ZnSc₂SeTe₃ (No. 1)
functional: DFT (PBEsol)
remark: without LO-TO splitting
top zone-centre optical mode: 271 cm^-1

Mn₅Fe (No. 189)
functional: MACE-MPA-0 (machine-learned potential)
remark: without LO-TO splitting
top zone-centre optical mode: 225 cm^-1

HfSn₂S₆ (No. 148)
functional: PET-OMAD-S+D3(BJ) (machine-learned potential)
remark: without LO-TO splitting
top zone-centre optical mode: 331 cm^-1

Rb₃At₂IBr₃Cl₃ (No. 8)
functional: DFT (PBEsol)
remark: without LO-TO splitting
top zone-centre optical mode: 236 cm^-1

SnPtGe (No. 216)
functional: DFT (r2SCAN)
remark: without LO-TO splitting
top zone-centre optical mode: 158 cm^-1

Hf2PS2 (R-3m)
functional: HSE06+D3(BJ)
remark: without LO-TO splitting
top zone-centre optical mode: 413 cm^-1

Sc6As2PSe3 (C2/m)
functional: PET-OMat-S (machine-learned potential)
remark: without LO-TO splitting
top zone-centre optical mode: 302 cm^-1

Mg₃Zr₂ (No. 166), (0001) plane strained biaxially by +1%
functional: hybrid DFT (HSE06)
remark: without LO-TO splitting
top zone-centre optical mode: 242 cm^-1